At the DFT-PBEsol level, Sc2RuZn4 (P4/nmm, tetragonal) shows a bulk modulus B of 115 GPa.